First-principles data

Formula & Space group & Method & Formation energy [eV per atom] \\
\hline
Tl3NbS4 & Pnma & r2SCAN+rVV10 & -0.76 \\